Computed values

- CdZn2STe2 (I-4m2, tetragonal): DFT (PBEsol) (remark: without LO-TO splitting) top zone-centre optical mode 255 cm^-1
- LaYCN2O2 (P3m1), at 5 GPa: hybrid DFT (HSE06) calculated smallest direct gap 5.224 eV